The reaction [C4H10O2Si]H* + HfCp(NMe2)3 → [C4H10O2Si]Hf(C5H5)(NMe2)2* + HNMe2 (HfCp(NMe2)3 = (cyclopentadienyl)tris(dimethylamido)hafnium) at a full inhibitor layer of butyltrihydroxysilane (bound by Si(nBu)(OH)3 + H* → SiC4H11O2* + H2O; 2.8 per nm²) on amorphous SiO2 surface bearing 4.1 OH groups per nm² (1.45 nm² supercell) was studied in r²SCAN+rVV10 (remark: not checked against measurements; from a constrained structure, not a true saddle; one patch of a glass that a learned potential made; the slab has a lower form; the true top may be higher), where its transition-state energy (relative to the separated reactants) equals -0.43 eV and its activation barrier (from the adsorbed state) equals 0.56 eV.